| formula | symmetry | theory | result |
|---|---|---|---|
| Sn2Ni2Sb | No. 11 | r2SCAN | average QTAIM atomic volume of Ni 14.0 Å³; average QTAIM atomic volume of Sn 21.5 Å³; average QTAIM atomic volume of Sb 23.0 Å³ |
| Ta3Cu2S6 | No. 36 | r2SCAN | elastic tensor component C44 37.2 GPa; elastic tensor component C55 37.3 GPa; elastic tensor component C66 76.4 GPa |